Computed values

rutile SnO2 (P42/mnm), Ni on Sn's site, charge -1, spin 3/2, about D2h symmetry, nucleus: Ni with 6 O at 2.00 to 2.03 Å, part of the defect and with the most spin | r2SCAN on HSE06 geometries (remark: the ground state is unsure) | net spin on the atom (in its Voronoi cell): 2.066 electrons
4H-silicon carbide, Sc–P complex (Sc_Si–P_C), 4H polytype, charge +1, spin 1/2, on the quasi-cubic site of C and the quasi-cubic site of Si, about Cs symmetry, nucleus: Sc with 4 C at 2.07 to 2.37 Å and 1 P at 2.43 Å, part of the defect, 2.14 Å from the atom with the most spin | PBEsol on HSE06 geometries | net spin on the atom (in its Voronoi cell): 0.083 electrons
Si2N2O (Cmc21), Cr on Si's site, charge 0, spin 1, about C1 symmetry, nucleus: Si with 1 O at 1.62 Å and 3 N at 1.71 to 1.73 Å, 3.14 Å from the atom with the most spin | DD-PBE0 on HSE06 geometries | net spin on the atom (in its Voronoi cell): 0.007 electrons
hafnium oxide (No. 29), Zr–Ti complex (Zr_Hf–Ti_Hf), charge -1, spin 1/2, about C1 symmetry, nucleus: Hf with 7 O at 2.05 to 2.29 Å, 3.37 Å from the atom with the most spin | DD-PBE0 on HSE06 geometries (remark: the electron may be partly the host's own) | net spin on the atom (in its Voronoi cell): 0.002 electrons
c-silicon, Se–Pt complex (Se_Si–Pt_Si), charge +1, spin 1/2, about C1 symmetry, nucleus: Si with 4 Si at 2.35 to 2.38 Å, 3.85 Å from the atom with the most spin | HSE06 (remark: sensitive to the k-mesh) | net spin on the atom (in its Voronoi cell): 0.037 electrons | net s spin on the atom (in its PAW sphere): 0.004 electrons | net p spin on the atom (in its PAW sphere): 0.012 electrons | net d spin on the atom (in its PAW sphere): 0.001 electrons
β-silicon nitride, Hg atom occupying a Si lattice site, charge -1, spin 1/2, about Cs symmetry, nucleus: Si with 4 N at 1.68 to 1.74 Å, 1.68 Å from the atom with the most spin | HSE06 | net spin on the atom (in its Voronoi cell): -0.001 electrons | net s spin on the atom (in its PAW sphere): -0.002 electrons | net p spin on the atom (in its PAW sphere): -0.003 electrons | net d spin on the atom (in its PAW sphere): 0.004 electrons
alpha-Al2O3 (R-3c), Ta on Al's site, charge 0, spin 1, about C3 symmetry, nucleus: Al with 6 O at 1.84 to 1.98 Å, 3.57 Å from the atom with the most spin, mean of 3 alike | DD-PBE0 on HSE06 geometries | net spin on the atom (in its Voronoi cell): 0.004 electrons
baddeleyite (zirconia), Cr atom occupying a Zr lattice site, charge 0, spin 1, about C1 symmetry, nucleus: Zr with 7 O at 2.04 to 2.28 Å, 3.1 Å from the atom with the most spin | PBEsol on HSE06 geometries | net spin on the atom (in its Voronoi cell): 0.008 electrons